ZnAgGd2 (P4/mmm), (001)-plane biaxial strain: +2%
functional: SevenNet-0 (machine-learned potential)
strain-induced change in total energy: 3.477 meV atom⁻¹
average in-plane stress (tensile positive): 1.156 GPa

Co3Si (P63/mmc), +2% uniaxial strain along [0001]
functional: GFN1-xTB (tight binding)
strain-induced change in total energy: 4.314 meV atom⁻¹
longitudinal stress in uniaxial tension (+) or compression (−): 5.835 GPa

Zn5MgSe2Te4 (P3m1), uniaxially strained by +2.25% along [1-100]
functional: r2SCAN meta-GGA
strain-induced change in total energy: 2.559 meV atom⁻¹
longitudinal stress in uniaxial tension (+) or compression (−): 1.363 GPa

V2Nb5 (I4/mmm), -3.6% biaxial strain parallel to (001), zero out-of-plane strain
functional: SevenNet-l3i5 (machine-learned potential)
strain-induced change in total energy: 44.20 meV atom⁻¹
average in-plane stress (tensile positive): -12.69 GPa

AuIn2 (Fm-3m), +1.8% shear strain between [001] and [110]
functional: OFR2
strain-induced change in total energy: 0.076 meV atom⁻¹
τ: 0.254 GPa

sigma-Ta2Al (P42/mnm), +2.4% biaxial strain in the (001) plane, other dimensions held
functional: EAM (force field)
strain-induced change in total energy: 21.92 meV atom⁻¹
average in-plane stress (tensile positive): 7.800 GPa

tetradymite-type Bi2Te2Se, +4.5% strain along the [11-20] axis, no transverse cell relaxation
functional: rVV10
strain-induced change in total energy: 14.16 meV atom⁻¹
longitudinal stress in uniaxial tension (+) or compression (−): 2.824 GPa

ordered Hf0.5Ti0.5GeO4 (I-4), (001)-plane biaxial strain: +1.6%
functional: WC
strain-induced change in total energy: 7.562 meV atom⁻¹
average in-plane stress (tensile positive): 7.594 GPa

Ni7W (Fm-3m), uniaxially strained by +2.4% along [111]
functional: MEAM (force field)
strain-induced change in total energy: 7.592 meV atom⁻¹
longitudinal stress in uniaxial tension (+) or compression (−): 8.766 GPa

Fe5Si (P-3m1), +1% biaxial strain parallel to (0001), zero out-of-plane strain
functional: PET-OMat-S (machine-learned potential)
strain-induced change in total energy: 2.890 meV atom⁻¹
average in-plane stress (tensile positive): 4.024 GPa

ordered Mg0.2Hg0.8S (P3m1), uniaxially strained by -2% along [1-100]
functional: r2SCAN meta-GGA
strain-induced change in total energy: 1.418 meV atom⁻¹
longitudinal stress in uniaxial tension (+) or compression (−): -0.849 GPa

Ge3Si3C2 (Pmm2), -3.6% uniaxial strain along [001], other dimensions held
functional: GFN1-xTB (tight binding)
strain-induced change in total energy: 11.91 meV atom⁻¹
longitudinal stress in uniaxial tension (+) or compression (−): -6.427 GPa

brownmillerite Sr2In2O5 (Ima2), -1% uniaxial strain along [010]
functional: DFT (PBEsol)
strain-induced change in total energy: 0.666 meV atom⁻¹
longitudinal stress in uniaxial tension (+) or compression (−): -1.243 GPa

BiBa2KO5 (Immm), -1.5% biaxial strain parallel to (010), zero out-of-plane strain
functional: DFT (PBEsol)
strain-induced change in total energy: 5.643 meV atom⁻¹
average in-plane stress (tensile positive): -3.358 GPa

niobium diphosphide (NbP2) (C2/m), (001)-plane biaxial strain: +1%
functional: HSE06 hybrid DFT
remark: doubtful: the cell isn't fully relaxed
strain-induced change in total energy: 3.223 meV atom⁻¹
average in-plane stress (tensile positive): 3.629 GPa

corundum-type vanadium(III) oxide, uniaxially strained by +2% along [11-20]
functional: DFT (PBEsol)
remark: doubtful
strain-induced change in total energy: 2.725 meV atom⁻¹
longitudinal stress in uniaxial tension (+) or compression (−): 4.778 GPa